RbEuS2 [R-3m] by DFT-PBEsol => calculated gap of the bands other than 4f in the Hubbard-I limit 2.20 eV